Q: What does vdW-DF3-opt1 give for tetragonal Cs₂AgPbBr₆ [I4/m]?
A: The V/N is 34 Å3/atom.

Q: What does PBEsol+SOC give for Au6Si [R-3]?
A: The V/N is 17 Å3/atom.

Task: estimate the DFT (r2SCAN) result for tetragonal VMoPt₁₂Pd₂ [I4/mmm].
Answer: V/N 15 Å3/atom

Task: estimate the PET-OMAD-S (machine-learned potential) result for orthorhombic Zr₈C₅N [Immm].
Answer: V/N 14 Å3/atom